Simulation summary

crystal, space group, method, C11 [GPa], C12 [GPa], C13 [GPa], C33 [GPa], C44 [GPa], C14 [GPa]
γ2-Mn5Al8, R3m, r2SCAN, 169, 49.6, 44.1, 169, 64.5, -3.3